Calculated properties

K2Mn5F12 (R-3); r2SCAN+U; magnetic moment per atom 0.26 μ_B/atom
hexagonal rubidium strontium bismuth fluoride (RbSrBiF₆) (P6̄); DFT-r2SCAN; average volume per atom 15.4 Å^3/atom